First-principles data

An O atom (bonded to 1 Ga and 2 Zn; 3.84 Å from the defect) at interstitial H (charge -1; as a hydroxyl; nearest metals Zn at 2.5 Å, Zn at 2.5 Å, Zn at 2.6 Å, Zn at 2.6 Å and Zn at 3.1 Å) in amorphous Ga-Zn-O with Ga:Zn = 1:5 was studied in r²SCAN (remark: such values missed their lab check; a learned potential made the glass; metals trap two of the electrons, and in HSE06 such forms are almost never as stable as charge +1; includes a lasting rearrangement of the glass), where its quadrupole coupling C_Q of ¹⁷O equals 5.90 MHz and its field-gradient asymmetry η equals 0.83.

An O atom (bonded to 2 In and 1 Zn; 3.97 Å from the defect) at interstitial H (charge -1; as H on metal; nearest metals Zn at 1.6 Å, Ga at 2.0 Å, Zn at 2.2 Å, Zn at 2.8 Å and Ga at 2.9 Å) in a-InGaZnO4 (cooling rate 3 K/ps) was studied in LAK on r²SCAN geometries (remark: such values missed their lab check; a learned potential made the glass; usually not the lowest form at this charge), where its quadrupole coupling C_Q of ¹⁷O equals 3.92 MHz.

Within r²SCAN + spin-orbit coupling, Hf3Ir5B2 [P4/mbm] (cell and coordinates from the r²SCAN meta-GGA) is found to have a product ρλ of resistivity and mean free path (constant mean free path, along a) of 285 ×10⁻¹⁶ Ω m², a product ρλ of resistivity and mean free path (constant mean free path, along c) of 5.57 ×10⁻¹⁶ Ω m² and a product ρλ of resistivity and mean free path (constant mean free path, from the conductivity's mean over directions) of 16.1 ×10⁻¹⁶ Ω m².

Within scalar-relativistic LDA, an isolated pair of neutral Cr and Ge atoms (lowest electronic state found, relative to the separate atoms) (remark: not checked against measurements) is found to have an interaction energy (0.6 Å apart) of 674.7 eV, an interaction energy (0.7 Å apart) of 400.1 eV, an interaction energy (0.8 Å apart) of 248.2 eV, an interaction energy (0.9 Å apart) of 154.8 eV, an interaction energy (1 Å apart) of 96.59 eV and an interaction energy (1.1 Å apart) of 60.52 eV.

Within PBE0-D3(BJ)/SMD//B3LYP-D4, the aqueous oxidation of the Si-Si bond of Si(SiH3)(SnH3)(OH)-SiH3 (a cluster model of SiGeSn) by HO2⁻ (3 further explicit waters, etchant at 1 mol/L, multistep oxidation) (remark: this method missed its lab check) is found to have a Gibbs energy of the reactant complex relative to the separated reactants (25 °C) of -20.1 kJ/mol, a Gibbs energy of the first transition state relative to the separated reactants (Si-O forms, 25 °C) of 25.4 kJ/mol, a Gibbs energy of the intermediate relative to the separated reactants (with the bond whole, 25 °C) of 9.0 kJ/mol, a Gibbs energy of the second transition state relative to the separated reactants (Si-O forms, Si-Si breaks, O-O breaks and 3 H transfers, 25 °C) of 29.7 kJ/mol and a Gibbs energy of the product complex relative to the separated reactants (25 °C) of -504.7 kJ/mol.

Within ωB97M-V//ωB97X-D3(BJ), gaseous ZnCpEt (name: (cyclopentadienyl)(ethyl)zinc) (remark: the ion is at best metastable) is found to have a Zn 4s share of the extra electron's orbital in the rearranged anion of 41 %, a C 2p share of the extra electron's orbital in the rearranged anion of 21 %, a C 2s share of the extra electron's orbital in the rearranged anion of 6 %, a share of the extra electron's orbital in the rearranged anion that lies outside the free atoms' occupied shells of 31 % and a root-mean-square radius of the extra electron's orbital in the rearranged anion of 2.5 Å.

An N atom (in C6H18HfN3; bonded to 2 C and Hf; one of 2 alike) of the adsorbed product of the step N-Hf(NEtMe)3* + NH3 → N-Hf(NH2)(NEtMe)2* + HNEtMe (earlier: Hf(NEtMe)4 binds at N-H and loses NEtMe as HNEtMe) on Si3N4(0001) (β phase, NH2: 6.0 nm⁻², NH: 6.0 nm⁻²) (at a coverage of 0.67/nm²) was studied in r²SCAN+rVV10 (remark: the product may have lower forms), where its bond length N-C equals 1.45 Å, its bond length N-Hf equals 2.05 Å and its height above the adsorbate-free surface's top heavy atom equals 3.0 Å.

the gas-phase reaction AlMe2(NHiPr) → AlHMe2 + HN=CMe2 was studied in transition-state theory on ωB97M(2)//PBE0-D3(BJ) (remark: not checked against measurements; the saddle lies below the separated products), where its log10 of the high-pressure rate constant in s⁻¹ (200 °C) equals -3.0, its log10 of the high-pressure rate constant in s⁻¹ (300 °C) equals -0.1 and its log10 of the high-pressure rate constant in s⁻¹ (400 °C) equals 1.9.

Within HSE, Os substituting for Si in alpha-quartz SiO2 (spin state with total moment 2 μB for defect charge 0 and 3 μB for defect charge -1, metastable form of the defect at charge 0) (remark: a lower electronic state was found; the carrier changes its orbital on the way; from an extrapolated curve; such barriers missed their lab check, and real ones can be far lower) is found to have a classical capture barrier from the configuration-coordinate curves (hole capture at charge -1) of 1.84 eV.

TaCl5 on a Si(100)-(2×1) slab whose dimers each hold one NH2 and one H, with all NH2 on the same side of the row (intact molecule, surface coverage 0.85 nm^-2) was studied in RPBE-D3//r²SCAN+rVV10 (remark: not checked against measurements), where its adsorption energy (negative if bound) equals -1.50 eV.

the gas-phase dissociative electron attachment e⁻ + SnCl2(py) → SnCl(py)⁻ + Cl (py: pyridine) was studied in ωB97M-V//ωB97X-D3(BJ) (remark: not checked against measurements; a ground state's spin is unsure; spin-contaminated), where its thermochemical threshold energy at 0 K equals 3.28 eV.

CH2N(ads) → CH2(ads) + N(ads) on HfSi(210) (Si termination, b < c < a setting) was studied in harmonic transition-state theory on optB88-vdW//rev-vdW-DF2 (remark: the same calculation in rev-vdW-DF2 missed its lab check on barriers), where its log10 of the forward rate constant in s⁻¹ (200 °C) equals -3.3, its log10 of the forward rate constant in s⁻¹ (300 °C) equals -0.3, its log10 of the forward rate constant in s⁻¹ (400 °C) equals 1.7 and its log10 of the backward rate constant in s⁻¹ (300 °C, per site at unit coverages) equals -5.5.

Within PBEsol (partly with r²SCAN force constants) + T-matrix and Boltzmann transport, an O interstitial in wurtzite GaN (q = -2, defect density 1×10²⁰ cm⁻³, without phonon-carrier scattering, orientational average) (remark: the same calculation in r2SCAN missed its lab check on dopants that give free carriers; the defect's scattering is probably a little low) is found to have a lattice thermal conductivity at 300 K (free paths limited by boundaries to 20 nm) of 14.9 W/(m K), a lattice thermal conductivity at 300 K (free paths limited by boundaries to 100 nm) of 30.0 W/(m K) and a lattice thermal conductivity at 300 K (free paths limited by boundaries to 1000 nm) of 52.3 W/(m K).

electron-impact ion-pair formation from gas-phase PtBr3 giving PtBr2⁺ and Br⁻ was studied in PBE0-D3(BJ)//ωB97X-D3(BJ) (remark: not checked against measurements; a ground state's spin is unsure), where its thermochemical threshold energy at 0 K equals 8.39 eV.

SiCl4* → SiCl3* + Cl* on O-precovered, Si-terminated tetragonal MoSi2(112) (12.1 O/nm²) (slab cell with a surface area of 1.24 nm²) was studied in r²SCAN+rVV10//rev-vdW-DF2 (remark: the same calculation in rev-vdW-DF2 missed its lab check on clean surfaces' barriers; the surface itself rearranges; the layer rearranges into a lower form than its reference; the layer has a lower arrangement that the search missed; may include a further rebuilding of the surface), where its reverse activation barrier from the separately adsorbed products equals 1.81 eV.

Within HSE06 ΔSCF, an N atom (bonded to 1 H at 1.03 Å, 2 Si at 1.84 to 2.10 Å and 1 Ga at 2.03 Å; 3.4 Å from the defect's centre; 1.4 Å into the amorphous Si3N4 from the interface at the Ga face (0001) of GaN) at a Ga dangling bond (backed by three N) (charge -1; 0.5 Å into the GaN from the interface at the Ga face (0001) of GaN) in a stack of GaN with Si3N4 films on its polar faces (remark: atoms' shifts narrowly missed their lab check; one small model of the interface; the defect has rebonded away from its first site) is found to have a core-level N 1s binding-energy shift (relative to the same atom without the defect) of -1.11 eV.

Within harmonic transition-state theory on rev-vdW-DF2, the dissociation of CH3Br* into CH3* and Br* on N-terminated ε-TaN(10-11) (remark: this method missed its lab check on barriers) is found to have a log10 of the forward rate constant in s⁻¹ (200 °C) of 11.8, a log10 of the forward rate constant in s⁻¹ (300 °C) of 12.2, a log10 of the forward rate constant in s⁻¹ (400 °C) of 12.5, a log10 of the backward rate constant in s⁻¹ (300 °C, per site at unit coverages) of -9.1 and a log10 of the reaction probability per collision from the gas (300 °C) of 0.0.

the gas-phase reaction PtMe2(cod) → PtMe2 + cod (cod: 1,5-cyclooctadiene) was studied in r²SCAN-D4//PBE0-D3(BJ) (remark: not checked against measurements), where its bond dissociation enthalpy at 298 K equals 240.2 kJ/mol.

Within binary-encounter-Bethe (BEB) theory on Hartree-Fock orbitals with an ωB97M-V threshold, gaseous S(OH)(OEt) (name: ethoxo(hydroxo)sulfur) (remark: not checked against measurements) is found to have a total electron-impact ionization cross section at 10 eV of 0.202 Å², a total electron-impact ionization cross section at 12 eV of 0.568 Å², a total electron-impact ionization cross section at 15 eV of 1.36 Å², a total electron-impact ionization cross section at 20 eV of 3.51 Å², a total electron-impact ionization cross section at 30 eV of 7.17 Å² and a total electron-impact ionization cross section at 50 eV of 10.5 Å².

Within r²SCAN on r²SCAN+rVV10 geometries, an O atom (in C5MoO5; bonded to C; one of 5 alike) of reacted Mo(CO)6 (split into C5MoO5 (on Ni and Si) and CO (on Ni)) on bare NiSi(010), in the setting Pnma, whose b is the shortest axis (coverage 0.89 per nm²) (remark: the thin slab distorts; the surface is metastable, as it has a lower form; other products may be lower) is found to have a Bader charge of O (ground state) of -1.12 e and a range of the initial-state O 1s shifts over the like atoms (highest less lowest) of 0.14 eV.

A surface Ru atom (bonded to H and 9 Ru, and to C of the adsorbate; 0.1 Å above the adsorbate-free surface's top heavy atom) beside the adsorbed product of the step OMe* → H2C=O* + H* (earlier: OMe is adsorbed alone) on bare Ru(0001) slab (at a coverage of 0.99/nm²) was studied in r²SCAN ΔSCF on r²SCAN+rVV10 geometries (remark: the product may have lower forms), where its core-level Ru 3d5/2 binding energy (from the Fermi level, calibrated to one measured line) equals 279.67 eV, its core-level Ru 3d5/2 binding-energy shift (relative to the substrate's own line) equals -0.33 eV, its initial-state part of the Ru 3d5/2 shift (relative to the substrate's own line) equals -0.35 eV and its final-state (screening) part of the Ru 3d5/2 shift (relative to the substrate's own line) equals 0.02 eV.

Within HSE06//r²SCAN+rVV10, the removal of one surface atom as CF4(g) on diamond(100) slab with F surface coverage of 7.9 atoms per square nanometre, built from the bare (2×1) surface with symmetric dimers (1.01 nm² slab cell) (remark: not checked against measurements; an upper bound; r2SCAN+rVV10's magnetism here may be an artefact) is found to have a removal energy (at the easiest site found, with any ligands taken from the surface) of 8.61 eV.

Within B3LYP-D4/C-PCM, TS1 for Si-O hydrolysis of Si(OSiH3)3-OSiH3 (SiO2 cluster model) in water (3 further explicit waters, in pure water, associative path; at this point: Si-O forms) is found to have a Si-O distance (bond to the leaving group) of 1.643 Å, a magnitude of the imaginary frequency of 80 cm-1, a Si-O distance (forming bond) of 2.188 Å and an angle between the forming bond and the bond to the leaving group of 80 degrees.

Within one-shot HSE06 on r²SCAN+rVV10 orbitals and geometries, a freestanding (111)-oriented HfO2 thin film 5 cation layers thick, cut from the ferroelectric orthorhombic Pca2_1 phase (Ps along c, 1 × (OH⁻ on the + face, H⁺ on the − face) adsorbed per cell of area 45 Å²) (remark: not checked against measurements; sensitive to the arrangement of H; the k-mesh can miss a band edge) is found to have an ionisation energy (polarization's positive face) of 7.28 eV, an ionisation energy (polarization's negative face) of 6.79 eV, an electron affinity (polarization's positive face) of 1.58 eV, an electron affinity (polarization's negative face) of 1.10 eV and a calculated band gap (counting any surface states) of 5.69 eV.

Ruddlesden-Popper Ca3Zr2O7 ((001) film at -2% biaxial strain, space group Cmc21, the ideal Ruddlesden-Popper cell's axes a ≤ b) was studied in GGA-PBEsol (remark: not checked against measurements), where its mean polar displacement of Zr along a equals 0.034 Å, its mean polar displacement of Zr along b equals 0.034 Å, its mean polar displacement of Zr along c equals 0.000 Å and its ionic polarization from formal charges equals 12.9 μC/cm².

Within rev-vdW-DF2, Cr(CO)6 adsorbed on bare W(110) (coverage 0.88 per nm², intact) (remark: at best metastable, as a reacted form is lower in r2SCAN+rVV10) is found to have a shortest bond from adsorbate C to surface W of 2.13 Å.

Within CCSD(T)//ωB97X-D3(BJ), electron-impact ion-pair formation from gas-phase Mg(SiH3)Cl giving Mg(SiH3)⁺ and Cl⁻ (remark: not checked against measurements) is found to have a thermochemical threshold energy at 0 K of 7.80 eV.

Within transition-state theory on r²SCAN+rVV10, the reaction Si-O + H2 → Si-H + H-O of one molecule with one Si-O bond in fluorine-doped silicate glass (SiOF) with 7 at% F (Si36F8O68 supercell) (one bond chosen as representative, 1.62 Å long, coordination 4 O at the attacked Si and 2 Si at the leaving O, angle at that O 142°) (remark: not checked against measurements; the glass is a bond-switching model; no tunnelling or back reaction) is found to have a log10 of the prefactor in s⁻¹ (including the zero-point term, 900 °C) of 8.5.

the aqueous cleavage of the Si-O bond of Si(OH)3-OH by NH2OH (by its O) (3 additional explicit water molecules, 1 M etchant, associative mechanism) was studied in ωB97M-V/C-PCM//B3LYP-D4 (remark: this method missed its lab check), where its Gibbs energy barrier at 25 °C (largest rise from the reactants or any minimum reached first) equals 77.7 kJ/mol and its log10 of the Eyring rate per bond in s⁻¹ (25 °C, 1 mol/L of etchant) equals -0.8.

CF3 adsorbed on the Ir(111)(2×2)-O surface with O in fcc hollows at 1/4 ML (intact molecule, surface coverage 0.98 nm^-2) was studied in r²SCAN+rVV10 (remark: not checked against measurements; a bond of the surface opens), where its adsorption energy (negative if bound) equals -2.56 eV.

The reaction Al* + F* + Sn(acac)2(g) → Al(acac)* + SnF(acac)(g) at a top Al atom (originally bonded to 3 F and 3 O) on fluorinated α-Al2O3(0001), with 10.2 F per nm² (in a rebuilt form of the surface, 1.37 nm² cell) was studied in HSE06-D3(BJ)//r²SCAN+rVV10 (remark: not checked against measurements; the starting site has a lower form; the surface has many rebuilt forms, and lower ones may exist), where its reaction energy of the ligand's uptake equals -1.94 eV.

Within r²SCAN+rVV10, boron-doped zinc blende Al0.75Sc0.25N, 12.5 at.% on the cation sublattice (relaxed lattice parameters and positions (zero stress), one Al30Sc12B6N48 SQS, no configurational averaging) is found to have a mean Bader charge of Al of 2.48 e, a mean Bader charge of Sc of 1.88 e, a mean Bader charge of B of 2.21 e and a mean Bader charge of N of -2.30 e.